crystal, symmetry, case, functional, remark, quadrupole coupling eQVzz/h of ⁴⁷Ti [MHz], field-gradient asymmetry η
rutile TiO2, P42/mnm, "Ta on Ti's site, charge 0, spin 1/2, about C2v symmetry, nucleus: Ti with 6 O at 2.00 to 2.03 Å, with the most spin", HSE06 hybrid DFT, not checked against measurements; the defect's images may have set the spin's place, 34.2, 0.07